gaseous Si(CF3)Cl2, name: dichloro(trifluoromethyl)silicon by ωB97M-V without VV10//ωB97X-D3(BJ) (remark: not checked against measurements) → mean static electronic polarizability 10.5 Å³
gaseous MoSCl4, name: tetrachlorosulfidomolybdenum by ωB97M-V without VV10//ωB97X-D3(BJ) (remark: not checked against measurements) → mean static electronic polarizability 18.8 Å³
gaseous BCl2(OH2), name: aquadichloroboron by ωB97M-V without VV10//ωB97X-D3(BJ) (remark: not checked against measurements) → mean static electronic polarizability 8.68 Å³
gaseous TiF4, name: titanium tetrafluoride by ωB97M-V without VV10//ωB97X-D3(BJ) (remark: not checked against measurements) → mean static electronic polarizability 4.89 Å³
gaseous AlMeCl2, name: dichloro(methyl)aluminium by ωB97M-V without VV10//ωB97X-D3(BJ) (remark: not checked against measurements) → mean static electronic polarizability 9.62 Å³
gaseous LaCl2(NHMe), name: dichloro(methylamido)lanthanum by ωB97M-V without VV10//ωB97X-D3(BJ) (remark: not checked against measurements) → mean static electronic polarizability 14.3 Å³
gaseous SiI(NMe2)2, name: bis(dimethylamido)iodosilicon by ωB97M-V without VV10//ωB97X-D3(BJ) (remark: not checked against measurements) → mean static electronic polarizability 20.5 Å³
gaseous SnO(OH)2, name: dihydroxooxotin by ωB97M-V without VV10//ωB97X-D3(BJ) (remark: not checked against measurements) → mean static electronic polarizability 7.30 Å³